DFT results

crystal & system & functional & remark & log10 of the rate constant for desorption in s⁻¹ at 200 °C & log10 of the rate constant for desorption in s⁻¹ at 300 °C & log10 of the rate constant for desorption in s⁻¹ at 400 °C \\
\hline
Ni(EtCp)2 adsorbed on Al-terminated NiAl(100) & - & detailed balance with unit sticking on r2SCAN+rVV10//rev-vdW-DF2 & the same calculation in rev-vdW-DF2 missed its lab check on binding energies & -2.5 & 1.5 & 4.2 \\
AlH2(dmap) adsorbed on Al-terminated Ni2Al3(10-11) & dmap: 1-dimethylamino-2-propoxide & detailed balance with unit sticking on optB88-vdW//rev-vdW-DF2 & the same calculation in rev-vdW-DF2 missed its lab check on binding energies & -7.1 & -2.6 & 0.6 \\